DFT results

| Compound | Symmetry | Case | Functional | Specific surface energy [J/m²] |
|---|---|---|---|---|
| NbW | Cmme | (0 1 0) face, t_film = 4.6 Å | DFT (PBE) | 2.69 |
| BaCO3 | Pnma | (001) surface, 4.4 Å film | MACE-MPA-0+D3(BJ) (machine-learned potential) | 0.69 |